First-principles data

With RPBE//rev-vdW-DF2, we obtain for SiH₂CH₃(ads) on Si-terminated MoSi₂(112), tetragonal phase (remark: the same calculation in rev-vdW-DF2 missed its lab check) a reaction energy to form it from the gases CH₄, SiH₄ and H₂ of -0.16 eV.
With optB88-vdW//rev-vdW-DF2, we obtain for Al(acac) adsorbed on Ru(0001) (acac: acetylacetonate) (remark: the same calculation in rev-vdW-DF2 missed its lab check) a formation energy w.r.t. Al(s) + CH₄(g) + H₂O(g) + H₂(g) of 1.65 eV.
Calculations on CH3NHCH adsorbed on Ni-terminated δ-Ni2Si(100) (axes b < a < c) with r2SCAN+rVV10//rev-vdW-DF2 (remark: the same calculation in rev-vdW-DF2 missed its lab check) yield a reaction energy to form it from the gases CH₄, NH₃ and H₂ of 1.90 eV.
Calculations on Ir(cyclo[CCHCHCHCH])(CO)2 adsorbed on Ir(211) with optB88-vdW//rev-vdW-DF2 (remark: the same calculation in rev-vdW-DF2 missed its lab check) yield a formation energy w.r.t. Ir(s) + CH₄(g) + H₂O(g) + H₂(g) of 5.46 eV.
Calculations on SiHOC(CF₃)(CHC(CF₃)(O))/Rh(211) with RPBE//rev-vdW-DF2 (remark: the same calculation in rev-vdW-DF2 missed its lab check; some starts fell apart, so it may be short-lived) yield an E_f vs. H₂O(g), CH₄(g), SiH₄(g), HF(g) and H₂(g) of 9.49 eV.
Calculations on the bcc Mo(111) surface vacancy (bulk-terminated surface) with r²SCAN (remark: not checked against measurements; this ideal face wouldn't be stable in equilibrium) yield an E_form vs. bulk of 0.66 eV.
With RPBE//rev-vdW-DF2, we obtain for SiHF adsorbed on the NiSi (010) facet terminated by nickel and silicon (b axis shortest, c axis longest) (remark: the same calculation in rev-vdW-DF2 missed its lab check) a reaction energy to form it from the gases HF, SiH₄ and H₂ of -1.72 eV.
With r²SCAN, we obtain for V_N near the a-Al₂O₃/a-Si₃N₄ interface (with the Fermi level at the a-Si₃N₄ VBM and N₂ molecules as reference state, 0.2 Å into a-Si₃N₄ from interface 2, bonds to 2 aluminum and 2 silicon) (remark: one site in one model; the defect moves or rebonds away from this site; includes a wider rearrangement of the stack; not converged with the cell's size; not checked against measurements) a defect formation energy in charge state +3 of 0.52 eV.
Calculations on interstitial H near the interface of amorphous HfO2 on amorphous Al2O3 (0.3 Å into the amorphous Al2O3 from interface 2, bonded to 1 O at charge +1, bonded to 2 Hf at charge -1, Fermi level at the VBM of amorphous HfO2, against H2 molecules) with HISS (remark: one site in one model; not checked against measurements) yield a defect formation energy in charge state 0 of 2.52 eV.
With r²SCAN, we obtain for F interstitial in amorphous InGaZnO₄ (cooling rate 270 K/ps) (fluoride when the charge is -1, F bridging Zn, In and In at 2.21, 2.21 and 2.28 Å respectively, Fermi level at the CB minimum, chemical potential set by ½F₂) (remark: a learned potential made the glass; not checked against measurements; one site in one model) a formation energy in charge state -1 of -3.36 eV.
Calculations on interstitial fluorine in amorphous indium zinc oxide (In:Zn = 1:5) (site occupied as fluoride at defect charge -1, Zn cations 1.99, 2.15 and 2.15 Å from F, electron chemical potential at the CBM, ½F₂ reference state) with HSE (remark: a learned potential made the glass; not checked against measurements; one site in one model) yield a formation energy in charge state -1 of -2.73 eV.
With optB88-vdW//rev-vdW-DF2, we obtain for TiI adsorbate on Al₃Ti(110), Al-terminated (remark: the same calculation in rev-vdW-DF2 missed its lab check) a formation energy E_f with respect to solid titanium and gaseous HI and H₂ of -1.62 eV.